DFT results

We ran HSE on Na substituting for Ba (9-fold site) in Ba4Zr3O10 (I4/mmm) (1 in 8) and found that its calculated widest gap near the Fermi level is 4.473 eV, its calculated gap between filled and empty levels is 0.000 eV, its net spin moment of the cell is 1 μB and its largest spin moment on one atom is 0.162 μB.

We ran PBEsol+D3(BJ) on the (001) surface of Rb2SrSnTe4 (I-42m) (11.9 Å film) and found that its electron affinity is 3.91 eV.